Within r2SCAN+U, MnFeP2O8 in Pmn21 is found to have a VB1–VB2 splitting in the spin channel of the VBM of 0.48 eV.